Simulation summary

ordered GeSe1.5S0.5 in Cm, No. 8, n-type carriers | r2SCAN with spin–orbit coupling | Seebeck coefficient at 900 K (doping 1e+18 per cm³) -560 μV/K | Seebeck coefficient at 900 K (doping 1e+19 per cm³) -363 μV/K | Seebeck coefficient at 900 K (doping 1e+20 per cm³) -180 μV/K | Seebeck coefficient at 900 K (doping 1e+21 per cm³) -80 μV/K
PrBi2O4Cl in P4/mmm, No. 123, free holes | HSE06 hybrid DFT | Seebeck coefficient at 900 K (doping 1e+18 per cm³) 740 μV/K | Seebeck coefficient at 900 K (doping 1e+19 per cm³) 542 μV/K | Seebeck coefficient at 900 K (doping 1e+20 per cm³) 346 μV/K | Seebeck coefficient at 900 K (doping 1e+21 per cm³) 169 μV/K
MgNi2H3 in Cmce, No. 64, n-type carriers | r2SCAN with spin–orbit coupling (remark: The undoped crystal's own electrons and holes change the coefficient by 10 μV/K or more up to 10²¹ per cm³ at 300 K, up to 10²¹ at 600 K and up to 10²¹ at 900 K, and the second set's often at heavier doping and lower temperature too. Those values, of which some even have their sign reversed, hang on the overlap, and on giving electrons and holes the same relaxation time. r2SCAN can close a real gap) | Seebeck coefficient at 900 K (doping 1e+18 per cm³) 2 μV/K | Seebeck coefficient at 900 K (doping 1e+19 per cm³) 2 μV/K | Seebeck coefficient at 900 K (doping 1e+20 per cm³) 2 μV/K | Seebeck coefficient at 900 K (doping 1e+21 per cm³) 4 μV/K
YScO3 in Pnma, electrons | r2SCAN with spin–orbit coupling | Seebeck coefficient at 900 K (doping 1e+18 per cm³) -862 μV/K | Seebeck coefficient at 900 K (doping 1e+19 per cm³) -663 μV/K | Seebeck coefficient at 900 K (doping 1e+20 per cm³) -465 μV/K | Seebeck coefficient at 900 K (doping 1e+21 per cm³) -269 μV/K